First-principles data

trigonal AgCu4Al3 [P3m1, trigonal], (11-20)-oriented surface, 6.8 Å thick by r2SCAN meta-GGA → E_vac − EF 4.37 eV